Simulation summary

CoNi$_{2}$Au$_{3}$Sn$_{6}$ in C2/m / DFT-LDA (remark: doubtful: it includes the strain energy of another functional's geometry) / formation energy: -0.27 eV/atom
Cr3Rh4 in I4/mmm / rMS-RPBEl (remark: doubtful: it includes the strain energy of another functional's geometry) / formation energy: 0.05 eV/atom